Simulation summary

a-InZnO (In:Zn = 2:1), O atom (bonded to 1 In and 3 Zn; 2.92 Å from the defect) at an O vacancy holding two H (charge +2; as one H on metal and a hydroxyl; the missing O was bonded to 2 In and 2 Zn; nearest metals Zn at 2.2 Å, In at 2.2 Å, Zn at 2.3 Å, In at 2.6 Å and In at 2.9 Å); r2SCAN meta-GGA (remark: such values missed their lab check; a learned potential made the glass; includes a lasting rearrangement of the glass); ¹⁷O C_Q 3.90 MHz; electric-field-gradient (EFG) asymmetry η 0.30